DFT results

compound & case & theory & remark & result \\
\hline
amorphous Si$_3$N$_4$ surface with 4.3 NH$_2$ nm⁻² and 4.3 NH nm⁻² & reaction N-H* + SiMe3Cl → N-SiMe3* + HCl (SiMe3Cl = chlorotrimethylsilane), 1.16 nm² cell & r2SCAN+rVV10 & this method missed its lab check on barriers; its edge-sharing tetrahedra may be unusually reactive; one patch of a glass that a learned potential made; the slab has a lower form & activation barrier from the adsorbed state 0.92 eV; transition-state level, with the zero of energy at the separated reactants 0.37 eV \\
NH$_2$-covered α-cristobalite SiO$_2$(101) (4.9 groups per 100 Å²) & reaction N-H* + HfCl4 → N-HfCl3* + HCl (first ligand exchange), 1.63 nm² cell & ωB97M-V//r2SCAN+rVV10 & r2SCAN+rVV10 missed its lab check on barriers; the surface is metastable, as it has a lower form & activation energy from the adsorbed state 1.32 eV; ΔE‡ measured from the infinitely separated reactants -0.52 eV; reverse activation barrier measured from the adsorbed final state 0.19 eV; overall barrier height, largest energy difference between any state and a later, higher one, counting desorption 1.41 eV \\
glassy HfO$_2$ & reaction Hf-O + CH3OH → Hf-OCH3 + H-O of one molecule with one Hf-O bond, at one 2.2 Å bond picked as typical, with the attacked Hf bonded to 8 O, and the leaving O to 3 Hf at angles of 103° and 144° to the bond & r2SCAN on r2SCAN+rVV10 geometries & barely checked against measurements; a learned potential made the glass; other bonds change too; probably about 0.2 eV too low, to judge by coupled cluster on molecules; the search is unsure in glasses with a metal; includes the molecule's move from another atom, where it may react more easily; the attacked bond doesn't fully break & E$_{act}$ with respect to the molecule's most favorable state next to the bond 2.06 eV \\
hydroxylated (111) surface of bixbyite-type In$_2$O$_3$, bearing 3.4 bridging OH groups per square nanometre & reaction O-H* + HfCl4 → O-HfCl3* + HCl (first ligand exchange), 1.78 nm² cell & r2SCAN+rVV10 & this method missed its lab check on barriers; the saddle may be that of another motion & activation energy from the adsorbed state 1.41 eV; ΔE‡ measured from the infinitely separated reactants -1.31 eV \\